Simulation summary

According to DFT-HSE06, a Si-for-N substitution (Si(N)) in copper(I) thiocyanate [No. 186] has a trap level E_t − E_v (+1/0) of 0.52 eV, a trap depth E_c − E_t (+1/0) of 2.68 eV, a trap level E_t − E_v (0/-1) of 1.64 eV and a trap depth E_c − E_t (0/-1) of 1.55 eV.
At the r2SCAN with HSE06 band edges level, a Be vacancy defect (v(Be)) in Be5Te3Se2 [No. 119] (site 2a at 0 0 0) (remark: further charges may be stable) shows a trap level E_t − E_v (-1/-2) of 0.76 eV and a trap depth E_c − E_t (-1/-2) of 1.90 eV.